Simulation summary

orthorhombic Ga4BiSb3 (120) surface (Pmn21) by r2SCAN -> surface energy 0.43 J/m2
rhombohedral nitrogen trifluoride (NF3) (R3m), (13-41) surface plane by r2SCAN -> surface energy 0.02 J/m2
monoclinic Cu2Ta4O11 (100) surface (C2/c) by r²SCAN+U (remark: perhaps lowered by a distortion) -> surface energy 1.16 J/m2
antifluorite lithium oxide (111) surface by r2SCAN -> surface energy 0.66 J/m2
hexagonal indium monotelluride (InTe) (P63/mmc), (10-11) surface plane by r²SCAN+rVV10 -> surface energy 0.41 J/m2
trigonal Ge3Se2 (0001) surface (P-3m1) by r2SCAN -> surface energy 0.09 J/m2
tetragonal BeAl2SiN4 (102) surface (I-4) by r2SCAN -> surface energy 2.59 J/m2
AgSi2As3 (Cmc21), (100) surface by r²SCAN+rVV10 -> surface energy 0.62 J/m2
orthorhombic La2BiO2 (310) surface (Cmce) by r²SCAN+rVV10 -> surface energy 0.97 J/m2
hexagonal BaNi9P5 (11-23) surface (P63/mmc), treated as non-magnetic by r2SCAN -> surface energy 1.50 J/m2
tetragonal Zr3RuC (111) surface (P4/mmm) by PBEsol -> surface energy 1.98 J/m2
cubic Ca3YPd4 (110) surface (Im-3m) by r2SCAN -> surface energy 0.84 J/m2
FeSeS (P21/c), (001) surface, no spin by r²SCAN+rVV10 -> surface energy 1.13 J/m2
orthorhombic calcium orthostannate (Ca2SnO4) (Pbca), (100) surface plane by r2SCAN -> surface energy 1.20 J/m2
rhombohedral LaFe6Pt2TlSb24 (3-1-24) surface (R-3), treated as non-magnetic by r2SCAN -> surface energy 1.04 J/m2
monoclinic Ni4SiB (112) surface (P21/m), treated as non-magnetic by r2SCAN -> surface energy 2.08 J/m2
Hf5Al3N (P63/mcm), (10-10) surface by r2SCAN -> surface energy 1.91 J/m2
Zn4BiSb7 (P21), (101) surface by r²SCAN+rVV10 -> surface energy 0.61 J/m2
triclinic Lu4Sc9Si2S11 (1-14) surface (P-1) by r2SCAN -> surface energy 0.71 J/m2
CdGe8S (R3m), (01-18) surface by r2SCAN (remark: may be polar) -> surface energy 0.99 J/m2
rhombohedral Ca2Cu3Zn8Al6 (11-20) surface (R-3m) by r2SCAN -> surface energy 1.10 J/m2
tetragonal Ti2NbGaH (001) surface (P4/mmm) by PBEsol -> surface energy 2.17 J/m2
monoclinic Sb3AsO6 (110) surface (P21) by r²SCAN+rVV10 -> surface energy 0.25 J/m2
tetragonal LiCa7Y2BiS4F16 (107) surface (I4mm) by r²SCAN+rVV10 (remark: may be polar) -> surface energy 0.80 J/m2